First-principles data

r2SCAN gives Sr5Ga6O14 (space group P21/c) a bulk modulus of 97 GPa.
r2SCAN predicts that NaCaI3 (space group R3c) has a bulk modulus of 18 GPa.
r2SCAN gives Fe3Ga2Te3 (space group P-3m1) a bulk modulus of 27 GPa.
r2SCAN+rVV10 predicts that Pt5Te6 (space group R-3m) has a bulk modulus of 64 GPa.
r2SCAN+rVV10 predicts that LaSc2Te4 (space group Cmcm) has a bulk modulus of 56 GPa.
r2SCAN+rVV10 predicts that NaBeP (space group P63/mmc) has a bulk modulus of 56 GPa.
r2SCAN predicts that BaCeP2 (space group R-3m) has a bulk modulus of 62 GPa.
r2SCAN+rVV10 predicts that CsIn3F6 (space group Fm-3m) has a bulk modulus of 61 GPa.
r2SCAN gives Pd7Zn8 (space group Immm) a bulk modulus of 156 GPa.
r2SCAN+rVV10 predicts that WPt (space group Pmma) has a bulk modulus of 332 GPa.
r2SCAN gives MnCo6As4 (space group P-6m2) a bulk modulus of 168 GPa.
r2SCAN+rVV10 gives Pb5Bi2Te8 (space group C2/m) a bulk modulus of 42 GPa.
r2SCAN predicts that CuBS2 (space group P-4m2) has a bulk modulus of 122 GPa.
PBEsol predicts that Sm2BeO4 (space group Pna21) has a bulk modulus of 139 GPa.
r2SCAN+U predicts that Ca2FeNbO6 (space group R3) has a bulk modulus of 155 GPa.
r2SCAN+rVV10 predicts that K8SnBi4 (space group Fd-3m) has a bulk modulus of 14 GPa.
r2SCAN gives SrCaVMoO6 (space group C2/c) a bulk modulus of 180 GPa.
r2SCAN gives Pd2Be3Si (space group P63/mmc) a bulk modulus of 176 GPa.
r2SCAN gives HgZnAsBr (space group Pna21) a bulk modulus of 13 GPa.
PBEsol predicts that Tc4Os4CN (space group P-6m2) has a bulk modulus of 402 GPa.
r2SCAN predicts that LiC5 (space group C2/m) has a bulk modulus of 163 GPa.
r2SCAN predicts that Na4Li2O (space group P-3m1) has a bulk modulus of 15 GPa.
r2SCAN+rVV10 predicts that Mn2Sb2S5 (space group C2/m) has a bulk modulus of 52 GPa.
r2SCAN gives CsBa5Ta4Nb2O18 (space group P4/mmm) a bulk modulus of 190 GPa.